Simulation summary

the elementary step *Al(CH3CH(CH2)CH3)F2 → *Al(CH3CH(CH2)CH3)F + *F on RhAl(110) (Al/Rh-terminated) was studied in r2SCAN+rVV10//rev-vdW-DF2 (remark: the same calculation in rev-vdW-DF2 missed its lab check), where its activation barrier from the adsorbed reactant equals 0.71 eV and its energy of the transition state relative to the gas-phase reactant equals -1.56 eV.

Within HISS, a Si vacancy with added H near the interface of SiO2 on Si(001) (model 3) (3.4 Å into the Si from interface 1) (remark: one site in one model; a nearby site is lower; a lower state of another sort isn't counted; includes a wider rearrangement of the stack; not checked against measurements) is found to have a binding energy (positive if bound) relative to a free H atom (charge 0 before and after) of 2.89 eV, a binding energy (positive if bound) relative to a free H atom (Fermi level at the VBM of Si) of 3.48 eV and a binding energy (positive if bound) relative to a free H atom (Fermi level at mid-gap of Si) of 2.89 eV.

Within r2SCAN+rVV10, anatase-type TiO2 containing 1 interstitial H and 1 Ti-site Gd for every 8 formula units (stress-free P1 structure, lowest-energy arrangement identified, parent anatase axes, a ≤ b) (remark: not checked against measurements; the cell is polar, so this may be a frozen ferroelectric's response; includes local shifts around the defects) is found to have an ionic polarization from formal charges of 6.0 μC/cm².

Within RPBE//rev-vdW-DF2, CH3NCH2* dissociation into CH3N* and CH2* on the Ni/Si-terminated NiSi(111) surface is found to have an activation barrier from the adsorbed reactant of 1.16 eV and an energy of the transition state relative to the gas-phase reactant of -0.32 eV.

Within r2SCAN+rVV10//rev-vdW-DF2, orthorhombic ruthenium iodide (RuI3) in Pmmn (remark: not checked against measurements) is found to have a formation energy (from solid Ru and I₂ gas) of -0.4 eV/atom.

Within transition-state theory on r2SCAN+rVV10, the reaction RuCp2 → C10H9Ru* + H* (by C-H scission, on the surface's metal atoms; RuCp2 = bis(cyclopentadienyl)ruthenium) at a full inhibitor layer of butylphosphonic acid (bound by BuPO3H2 → PC4H10O3* + ½ H2; 5.6 per nm²) on clean TiN(100) surface (lateral cell area 1.78 nm², under 10 Pa of gas) (remark: not checked against measurements; a surface atom is drawn up, over an unknown barrier; from a constrained structure, not a true saddle; its electronic state is in doubt; the final products' energy is unknown; with estimated vibrations) is found to have a log10 of the net rate per site in s⁻¹, ignoring competing reactions (150 °C) of -124.4, a log10 of the net rate per site in s⁻¹, ignoring competing reactions (250 °C) of -100.6 and a log10 of the net rate per site in s⁻¹, ignoring competing reactions (350 °C) of -84.4.

Within RPBE-D3//r2SCAN+rVV10, the Si2Cl6/monoclinic ZrO2(-111) adsorption system, bare surface (non-dissociative adsorption, θ = 0.75 nm⁻²) (remark: not checked against measurements; at best metastable, as a reacted form is lower in r2SCAN+rVV10) is found to have an adsorption energy (negative if bound) of -1.31 eV.

the reaction Hf(NH2)Cl* → HfCl* + NH2* on Hf/N-terminated HfN(100) was studied in harmonic transition-state theory on RPBE//rev-vdW-DF2 (remark: the program warned about an electronic state), where its log10 of the forward rate constant in s⁻¹ (200 °C) equals -3.9, its log10 of the forward rate constant in s⁻¹ (300 °C) equals -1.0, its log10 of the forward rate constant in s⁻¹ (400 °C) equals 1.1 and its log10 of the backward rate constant in s⁻¹ (300 °C, per site at unit coverages) equals 11.5.